DFT results

Co₃Si₂ [R-3m, No. 166], keeping the Co₃Ge₂ lattice by PBEsol => mean distance to the nearest neighbour 2.344 Å, mean distance from the Si site to its first shell of neighbours 2.407 Å
lanthanum disilicate [C2/m, No. 12] by r2SCAN => formation energy -3.43 eV per atom
CrF₆Sr [R-3m, No. 166] by vdW-DF2 => net magnetic moment 0.25 μB per atom
AuCu₂Mg [I-4m2, No. 119] by PBEsol => bulk modulus 123 GPa
C₁₀H₆N₄O₄ [Fmmm, No. 69], at a pressure of 1.5 GPa by r²SCAN+D3(BJ) (remark: without LO-TO splitting) => highest zone-center phonon frequency 3221 cm⁻¹
Bi₃InSTe₅ [Cm, No. 8] by rVV10 => calculated band gap 0.65 eV
CoIr₇Ru₄ [C2, No. 5], -3.6% [010] uniaxial strain by r2SCAN => volume 13.4 Å³ per atom
Pb₃Se₃TeZn [Pm, No. 6] by MACE-MPA-0 (machine-learned potential) => formation energy -0.44 eV per atom
GaMn₂Nb [Fm-3m, No. 225], FM by HSE06 (remark: doubtful) => volume 15.9 Å³ per atom
Al₃In₂N₄P [I-4m2, No. 119], keeping the Ga₂Al₃N₄P lattice by HSE06 (remark: doubtful) => calculated band gap 0.28 eV
Al₂LaO₆Sc [P4/mmm, No. 123], at a pressure of 9 GPa by PBEsol => hole mass (harmonic mean over directions) 0.815 m_e
Ti4Co2AgIn4 [P2/m], -2.4% biaxial strain in the (001) plane by r2SCAN => energy relative to the unstrained cell 12.96 meV/atom, mean in-plane stress, positive in tension -4.936 GPa